Computed values

At the a learned potential, on slabs that it relaxed and DFT didn't level, CePd4Al8 in I4/mmm (face: (0 0 1)) shows a mean surface energy of the equilibrium shape, from slabs that a learned potential relaxed and DFT didn't of 1.71 J/m², a share of the equilibrium shape on its main form of face, from slabs that a learned potential relaxed and DFT didn't of 23 %, a flatness of the equilibrium shape, from slabs that a learned potential relaxed and DFT didn't of 1, an elongation of the equilibrium shape, from slabs that a learned potential relaxed and DFT didn't of 1, a sphericity of the equilibrium shape, from slabs that a learned potential relaxed and DFT didn't of 0.98 and a share of the equilibrium shape on {001}, from slabs that a learned potential relaxed and DFT didn't of 1 %.

According to a learned potential, on slabs that it relaxed and DFT didn't, SrZn4S5 in P2_13, #198 has a mean surface energy of the equilibrium shape, from slabs that a learned potential relaxed and DFT didn't of 0.65 J/m², a share of the equilibrium shape on its main form of face, from slabs that a learned potential relaxed and DFT didn't of 39 %, a flatness of the equilibrium shape, from slabs that a learned potential relaxed and DFT didn't of 1, an elongation of the equilibrium shape, from slabs that a learned potential relaxed and DFT didn't of 1 and a sphericity of the equilibrium shape, from slabs that a learned potential relaxed and DFT didn't of 0.97.